ωB97X-D3(BJ) predicts that gaseous IrO2F2⁻ (singlet, anion of: difluorodioxoiridium) has a distance between the central Ir atom and a coordinating O atom of 1.692 Å, a distance between the central Ir atom and a coordinating F atom of 1.969 Å, a θ(F–Ir–F) of 180 deg, a F–Ir–O angle of 90 deg and a θ(O–Ir–O) of 179 deg.
r2SCAN-D4//ωB97X-D3(BJ) predicts that the reactant complex of the gas-phase protolysis CuCl + (CH3)2NNH2 → Cu(CH3N(CH3)NH) + HCl (multiplicity = 1) (remark: not checked against measurements) has a H(298 K) − ΣH(free reactants, 298 K) of -189.9 kJ mol⁻¹.
r2SCAN+rVV10 predicts that the reaction Si-C + H2O → Si-OH + H-C of one molecule with one Si-C bond in hydrogenated amorphous silicon carbide (SiC:H) with 42% H (modelled as Si40C44H60) (at one 1.9 Å bond picked for a low transition state, with the attacked Si bonded to 4 C, and the leaving C to 4 Si at angles of 86°, 121° and 122° to the bond, with the molecule beside it, before it reacts) (remark: the glass is a bond-switching model) has a Bader effective charge of the Si being attacked of 2.72 e, a Bader charge on the leaving C atom of -2.68 e, a net Bader charge on the reacting molecule's O of -1.25 e and a Bader charge of the transferred hydrogen of 0.59 e.
LAK + Landauer transport predicts that S at the symmetric Σ11 (113)[11̄0] tilt GB in face-centered cubic Rh (interstitially segregated, 8.35 solute atoms per square nanometre) (remark: the same calculation in r2SCAN missed its lab check on pure metals' clean boundaries; the solute changed the boundary's structure; may not be converged) has an excess specific resistance relative to the clean boundary of 0.322 fΩ m², a resistance–area product (RA) of 0.508 fΩ m², a mean electron reflectivity of 54.8 % and a ballistic Landauer conductance per unit area of 1.078 ×10¹⁵ S/m².